(100) LaCuAuGe2 surface (I-4m2), film thickness 10.7 Å / SevenNet-0 (machine-learned potential) / surface energy 0.77 J/m2
(0001) HfGe2 surface (P6_222), film thickness 21.0 Å / DFT (PBEsol) / surface energy 1.76 J/m2
(11-20) InAl4P4As surface (R3m), film thickness 7.9 Å / LAK (remark: doubtful: it includes the strain energy of another functional's geometry) / surface energy 0.91 J/m2
(11-20) InGa4P5 surface (R3m), film thickness 3.9 Å / PET-OMat-S (machine-learned potential) / surface energy 0.53 J/m2
(100) RuO2 surface (C2/m), film thickness 6.9 Å / SevenNet-0 (machine-learned potential) / surface energy 1.01 J/m2
(11-20) In5P3As2 surface (R-3m), film thickness 3.9 Å / DFT-LDA (remark: doubtful: it includes the strain energy of another functional's geometry) / surface energy 0.65 J/m2
(010) MgBeCd2Te4 surface (Cm), film thickness 6.6 Å / MS1 (remark: doubtful: it includes the strain energy of another functional's geometry) / surface energy 0.27 J/m2
(110) AuO surface (I4_1/a), film thickness 4.8 Å / PET-OMat-S (machine-learned potential) / surface energy 0.58 J/m2